{"compound": "otherwise H-terminated InN(0001)-(2×2) with N adatoms", "system": "reaction CH3* + H* → CH4(g) (recombinative desorption) at an adatom and the nearest rest atom (N-CH3 and In-H), 1.30 nm² cell", "method": "transition-state theory on RPBE//r2SCAN+rVV10", "remark": "r2SCAN+rVV10 missed its lab check on barriers; a lower path may exist", "log10 of the rate coefficient for crossing the barrier, in s⁻¹, at 400 °C": -14.6, "log10 of the rate coefficient for crossing the barrier, in s⁻¹, at 550 °C": -9.4, "log10 of the rate coefficient for crossing the barrier, in s⁻¹, at 700 °C": -5.8}
{"compound": "a shorted capacitor of polar (Pca21) Hf0.5Zr0.5O2 (001) between Mo(110) electrodes", "system": "8 cation planes thick, ordered alloy, bcc Mo strained to fit the film, single domain, polarization counted from cubic fluorite, with Si in place of all the outermost cations at its top interface", "method": "r2SCAN+rVV10", "remark": "not checked against measurements; an interface reacted", "difference in average electron barrier height of the two interfaces (polarization up minus down) [eV]": -0.35}
{"compound": "gas-phase conversion of Ta(CH3)3Cl2 to Ta(CH3)3ClI via protonolysis by HI with release of HCl", "method": "transition-state theory with Eckart tunneling on PW6B95-D3(BJ)//ωB97X-D3(BJ)", "remark": "the same calculation in ωB97M-V missed its lab check on rates", "log10 k at 100 °C (high-pressure limit, k in cm³ molecule⁻¹ s⁻¹)": -22.3, "log10 k at 200 °C (high-pressure limit, k in cm³ molecule⁻¹ s⁻¹)": -20.4, "log10 k at 300 °C (high-pressure limit, k in cm³ molecule⁻¹ s⁻¹)": -19.1, "log10 k at 400 °C (high-pressure limit, k in cm³ molecule⁻¹ s⁻¹)": -18.2}
{"compound": "bare (110)-oriented tungsten surface", "system": "surface W atom (bonded to H and 10 W, and to Si of the adsorbate; level with the adsorbate-free surface's top heavy atom; one of 2 alike) beside the adsorbed product of the step SiH2* → SiH* + H* (earlier: SiH4 dissociates at its bond to H, then the fragment gives H to the face), coverage 0.88 per nm²", "method": "r2SCAN+rVV10", "remark": "the product may have lower forms", "d(W–H) [Å]": 1.98, "minimum W–W bond length [Å]": 2.69, "longest W–W bond length [Å]": 3.32, "substrate–adsorbate bond distance d(W–Si) [Å]": 2.46}
{"compound": "reaction Rh(EtCp)* → Rh* + (EtCp)* on Rh(211)", "method": "harmonic transition-state theory on optB88-vdW//rev-vdW-DF2", "remark": "the same calculation in rev-vdW-DF2 missed its lab check on barriers; an adsorbate's ring lies on the surface, and has nearly left its metal; an earlier saddle may be higher", "base-10 logarithm of the forward reaction rate constant in s⁻¹ at 200 °C": 7.0, "base-10 logarithm of the forward reaction rate constant in s⁻¹ at 300 °C": 8.0, "base-10 logarithm of the forward reaction rate constant in s⁻¹ at 400 °C": 8.7}
{"compound": "the aqueous oxidation of the Si-Si bond of SiF-Si at a corner of a ten-atom cage cut from silicon and capped with H, as on a (111) face (a cluster model of silicon) by H2O2 with HF", "system": "3 further explicit waters, etchant at 1 mol/L, its parts already together, multistep oxidation", "method": "PBE0-D3(BJ)/SMD//B3LYP-D4", "remark": "this method missed its lab check", "ΔG‡(25 °C, largest rise from reactants or any earlier minimum) [kJ mol⁻¹]": 74.3, "log₁₀(k_TST/s⁻¹) per bond (25 °C, [preassociated etchant] = 1 M)": -0.2}
{"compound": "zinc-blende GaP", "system": "Pt_Ga center, in its lowest form at each charge", "method": "HSE06", "remark": "the spin is unsure; not checked against measurements", "(-1/0) acceptor level above the valence band [eV]": 0.92, "pressure coefficient of the energy separation from the VBM up to the (0/-1) level [meV/GPa]": -12, "∂(E_CBM − ε(0/-1))/∂P [meV/GPa]": -8}
{"compound": "anatase TiO2 (I41/amd) with Ge on 1.56% of the Ti sites (4.6×10²⁰ cm⁻³)", "system": "periodic array of neutral dopants, at the undoped r2SCAN lattice, no spin-orbit coupling", "method": "r2SCAN", "remark": "not checked against measurements", "zone-folding-corrected conduction-band group velocity relative to the undoped band's, at the Fermi level that one electron per dopant would give": 0.98, "conduction-band unfolding weight at the nominal Fermi energy for one electron per impurity [%]": 97, "site-projected CB weight on Ge (at the filling level for 1 electron/dopant) [%]": 0.0, "projected weight of the undoped conduction band on the atom to be replaced, at the level one electron per dopant would reach [%]": 1.5}
{"compound": "one excess Be atom in hydrogenated a-SiN at 20 at.% H", "system": "charge +1, Fermi level at mid-gap, mean over cells' lowest sites", "method": "r2SCAN+rVV10 on r2SCAN geometries", "remark": "not checked against measurements; the glass is a bond-switching model; an electronic state is unsure; the glass settled further in some cells; the guest binds to a flaw of the glass in some cells", "E_sol vs. bulk Be [eV]": 0.09, "E_sol vs. isolated Be atom [eV]": -3.79}
{"compound": "surface reaction Al(CH3)2Cl(a) → Al(CH3)Cl(a) + CH3(a) on Al-terminated Al3Ta(110) with F preadsorbed at 15.1 atoms nm⁻²", "system": "1.4 nm² cell", "method": "optB88-vdW//rev-vdW-DF2", "remark": "the same calculation in rev-vdW-DF2 missed its lab check on clean surfaces' barriers; the layer has a lower arrangement that the search missed; the saddle has no imaginary mode on a rigid slab; the surface itself rearranges; counts from the reactant's rearranged layer; the search may have missed a lower arrangement of the layer; may include a further rebuilding of the surface; it binds differently on the clean surface; the clean surface's value is doubtful", "change in apparent activation energy relative to the clean surface, both measured from the gas phase [eV]": 1.02}
{"compound": "Y/Mo co-substituted Pca2₁ HfO2 (Y on 12.5% of cation sites, Mo on 6.25% of cation sites)", "system": "stress-free, one quasi-random Hf26Y4Mo2O64 cell", "method": "r2SCAN+rVV10", "remark": "not checked against measurements", "a-axis length [Å]": 5.275, "unit-cell parameter b [Å]": 5.055, "lattice parameter c [Å]": 5.076}
{"compound": "sapphire (Al2O3)", "system": "Ge_Al-Mg_Al, charge -1, spin 1/2, about C3 symmetry, nucleus: O with 3 Al at 1.82 to 1.94 Å and 1 Ge at 2.04 Å, 2.04 Å from the atom with the most spin, mean of 3 alike", "method": "HSE06", "remark": "this charge is never the stable one", "¹⁷O hyperfine coupling (A_xx + A_yy + A_zz)/3 [MHz]": -134, "anisotropic ¹⁷O hyperfine coupling constant b (A∥ = a + 2b) [MHz]": -19.5, "¹⁷O quadrupolar coupling constant C_Q [MHz]": 2.43, "EFG asymmetry parameter η": 0.48, "site spin magnetisation (Voronoi-cell integration) [electrons]": 0.120, "site-projected net spin of s character (PAW sphere) [electrons]": 0.015}
{"compound": "an SnS-type monolayer of Sn2STe (Sn and S above, Sn and Te below)", "system": "relaxed from a polar start", "method": "PBEsol", "remark": "not checked against measurements", "in-plane lattice constant along armchair [Å]": 4.496, "length of the zigzag lattice vector [Å]": 4.247, "thickness between the outermost atomic planes [Å]": 2.87, "polar metal displacement (armchair direction) [Å]": 0.316, "in-plane component of the 2D polarization [pC/m]": 250, "electrostatic potential offset of the upper vacuum from the lower vacuum [V]": 0.042}
{"compound": "clean (110) facet of RuAl", "system": "ordered monolayer of the thiol C4H10S (R-SH → RS* + ½ H2, R = butyl)", "method": "rev-vdW-DF2", "remark": "not checked against measurements; r2SCAN+rVV10's magnetism here may be an artefact; a small difference, which magnifies errors", "differential reaction energy per molecule from 3.19 to 3.99 molecules/nm² (negative = favorable) [eV]": -2.5, "differential reaction energy per molecule from 3.99 to 5.32 molecules/nm² (negative = favorable) [eV]": -1.7}
{"compound": "zinc-blende GaAs", "space_group": "F-43m", "system": "Te on As's site next to a vacancy of Ga, charge -1, spin 1/2, about Cs symmetry, nucleus: As with 4 Ga at 2.45 to 2.47 Å, 4.05 Å from the atom with the most spin", "method": "DD-PBE0 on HSE06 geometries", "remark": "sensitive to the k-mesh; the isotropic part lacks core polarization", "⁷⁵As isotropic hyperfine coupling constant a_iso [MHz]": 13.0, "⁷⁵As anisotropic HFCC (A∥ − A_iso)/2 [MHz]": 14.4}
{"compound": "monoclinic (P21/c) Hf0.5Zr0.5O2 with La on 6.25% of the cation sites and W on 3.12% of the cation sites", "system": "stress-free, one quasi-random Zr15Hf14La2WO64 cell", "method": "PBEsol", "tr(ε^S)/3 (static, relative)": 21.1, "smallest principal static relative permittivity, strain-clamped": 17.0, "second-largest principal static permittivity at constant strain": 22.0, "largest eigenvalue of the static dielectric tensor at fixed strain": 24.4}
{"compound": "(10-10) face of beta-Si3N4 carrying 4.5 NH2 and 4.5 NH groups per square nanometer", "system": "etch step (*N)2SiF2 + HF(g) → (*N)SiF3 + *NH (HF breaking the Si-N back bond; once the site has reacted with 1 HF), 1.32 nm² cell", "method": "RPBE//r2SCAN+rVV10", "remark": "not checked against measurements", "reactant adsorption energy (negative if bound) [eV]": -0.56, "energy of the product state with respect to the non-interacting reactants [eV]": -0.65}
{"compound": "gas-phase abstraction Ni(Me-amd)2 + H → Ni(CH3NC(CH3)NCH2)(Me-amd) + H2", "system": "Me-amd: N,N'-dimethylacetamidinate", "method": "ωB97X-D3(BJ)", "r(C–H) of the reacting bond in the first reactant [Å]": 1.11, "Mayer bond order of the first reactant's reacting carbon–hydrogen bond": 0.95, "Hirshfeld stockholder charge of the first reactant's nickel atom [e]": 0.18, "first-reactant Hirshfeld net charge on the reacting C [e]": -0.07}
{"compound": "the aqueous cleavage of the Al-N bond of Al(OH)2(H2O)-NHAl(OH)2(H2O) (a cluster model of AlN) by NH3", "system": "3 further explicit waters, etchant at 1 mol/L, a path on which the metal first binds the new group", "method": "r2SCAN-D4/SMD//B3LYP-D4", "remark": "this method missed its lab check; the change with temperature is unreliable; the metal has fewer neighbors than in many solids, so may react far more easily than its film; the metal may hold too few waters; ωB97M-V's barriers on metals are below measured ones; forms with a further bridge, which can be much lower, were left out", "common logarithm of the transition-state theory (TST) rate per bond per second in 1 molar etchant at 80 °C": 4.0}
{"compound": "gas-phase TiH3Br···BH3 adduct formed prior to ligand exchange to TiH4 and BH2Br", "system": "singlet", "method": "ωB97X-D3(BJ)", "Mayer bond order of the extra hydrogen–boron bond connecting the two reactant fragments": 0.67, "Σq_Hirshfeld (atoms of reactant 1) [e]": 0.09}
{"compound": "R3m γ-InSe with 3.12% Cd_In (Cd concentration 5.3×10²⁰ cm⁻³)", "system": "bulk layered crystal, periodic array of neutral dopants, site beside 3 Se and 1 In (in its layer's lower half, along z), at the undoped r2SCAN+rVV10 lattice, site symmetry 3m", "method": "r2SCAN on r2SCAN+rVV10 geometries", "remark": "not checked against measurements; another form is close in energy, and other methods may prefer it", "SOC correction to E_V − E_F in a rigid-band model of the pristine host at equal hole density [eV]": 0.013}
{"compound": "diamond cubic Si", "space_group": "Fd-3m, cubic", "system": "Se_Si-O_i, charge +1, spin 1/2, about Cs symmetry, nucleus: Si with 3 Si at 2.34 Å and 1 Se at 2.43 Å, 4.22 Å from the atom with the most spin", "method": "r2SCAN on HSE06 geometries", "remark": "probably depends on the cell's size; the isotropic part lacks core polarization", "²⁹Si isotropic hyperfine coupling constant [MHz]": -11.5, "anisotropic part b of the silicon-29 hyperfine interaction (where A∥ = a + 2b) [MHz]": -7.36}
{"compound": "a shorted capacitor of tetragonal (P4mm) KNbO3 (001) between VN(001) electrodes", "system": "17 cation planes thick, ending in KO, rock-salt VN strained to fit the film, started as one domain, polarity named as it started, at the interface that the polarization points away from", "method": "r2SCAN+rVV10", "remark": "not checked against measurements; the film split into two opposed domains, so its polarization and field are only means", "number of contacts from film O to electrode V, normalized by interface area [per nm²]": 6.3, "smallest interatomic separation between film-side O and electrode-side V [Å]": 1.69, "average length of interfacial contacts between O atoms of the film and V atoms of the electrode [Å]": 1.69, "number of contacts from film K to electrode V, normalized by interface area [per nm²]": 31.7, "smallest interatomic separation between film-side K and electrode-side V [Å]": 2.99, "average length of interfacial contacts between K atoms of the film and V atoms of the electrode [Å]": 3.45}
{"compound": "amorphous SiO2 with 4.1×10¹⁴ F atoms/cm²", "system": "etch step (*O)SiF3 + Cl2(g) → *OCl + SiClF3(g) (Cl2 breaking the last Si-O back bond; once the site has reacted with 2 HF), at a site where one Si atom starts bonded to F at 1.56, F at 1.57, F at 1.57, O at 1.60 Å, 1.45 nm² cell", "method": "transition-state theory on ωB97M-V//r2SCAN+rVV10", "remark": "r2SCAN+rVV10 missed its lab check on barriers; a lower path may exist; one patch of a glass that a learned potential made; one site of one small amorphous model; the surface is metastable, as it has a lower form", "lg(r/s⁻¹) per free surface site at 25 °C, starting from the gas at a pressure of 1 Torr": -55.7, "lg(r/s⁻¹) per free surface site at 250 °C, starting from the gas at a pressure of 1 Torr": -31.1, "lg(r/s⁻¹) per free surface site at 600 °C, starting from the gas at a pressure of 1 Torr": -17.8, "log10 of the rate constant (s⁻¹) from the adsorbed state at 25 °C": -49.6, "log10 of the rate constant (s⁻¹) from the adsorbed state at 250 °C": -23.6}